| crystal | space group | method | result |
|---|---|---|---|
| SeTa3 | P4/ncc | r2SCAN+rVV10 | magnetic moment 0.00 μB/atom |
| Na6Cd4(O2)(SO4)6 | P3 | DFT-r2SCAN | volume per atom 12.0 Å^3/atom |
| Cu3Au-type Pt3Ti | - | DFT-r2SCAN | shear modulus 117 GPa; Young's modulus E 306 GPa |
| SrTiSiO5 | P21/c | DFT-HSE06 | calculated Eg^dir 4.77 eV; calculated electronic band gap Eg with SOC included 4.71 eV; mass density 4.15 g/cc; energy relative to competing phases 5 meV per atom |
| GaZr3 | Pmma | DFT-r2SCAN | volume per atom 20.6 Å^3/atom |
| (100)-oriented Cs2PdS8Se4Si5 surface | I4/mcm | DFT-r2SCAN | E_vac − E_VBM 5.24 eV |
| ScMgNi4 | F-43m | DFT-r2SCAN | mass density 6.45 g/cc; energy relative to competing phases -33 meV per atom; cohesive energy per atom 4.44 eV per atom; D(EF) 0.65 per eV per atom |
| Mo6N15Ti10 | Im-3m | DFT-r2SCAN | shear modulus 179 GPa; Young's modulus E 451 GPa |